Calculated properties

formula, case, method, remark, result
bilayer of HfSSe (Se-Hf-S from the bottom) on HfSSe (S-Hf-Se from the bottom) midway between AbC AbC and AbC BcA stacking, "bottom-up stacking notation, uppercase anions", HSE06-D3(BJ) on r2SCAN+rVV10 geometries, "not checked against measurements; sensitive to the layer spacing, which this method didn't relax", ΔE_stack vs. AbC AbC 40.91 meV per unit cell
a bilayer of PtSSe (S-Pt-Se from the bottom) on SnS2 midway between AbC AbC and AbC BcA stacking, "sites lettered from the bottom, anions in capitals, strained to a common lattice", r2SCAN+rVV10, not checked against measurements, ΔE_stack vs. AbC AbC 20.78 meV per unit cell; interlayer distance between facing atomic planes 3.086 angstrom; potential step (top vacuum minus bottom vacuum) 625.7 mV
"PtSSe stacked AbC CaB on a PtSe2 layer, its Se side down and S side up (Se-Pt-S)", "stacking written from the bottom layer up, anion sites capitalized, lattice mismatch fully accommodated by strain", HSE06-D3(BJ) on r2SCAN+rVV10 geometries, "not checked against measurements; sensitive to the layer spacing, which this method didn't relax", ΔE_stack vs. AbC AbC 191.06 meV per unit cell
"two-layer CdI2 in parallel orientation (bottom layer AbC, top layer BcA)", "bottom-up stacking notation, uppercase anions", rev-vdW-DF2, not checked against measurements; sensitive to the choice of valence shells, ΔE_stack vs. AbC AbC 4.51 meV per unit cell; interlayer distance between facing atomic planes 3.441 angstrom